First-principles data

* Ti6GeTe2 (space group P-62m): DFT-r2SCAN mean Ti Bader volume 13.0 Å³, mean Ge Bader volume 23.4 Å³, mean Te Bader volume 30.1 Å³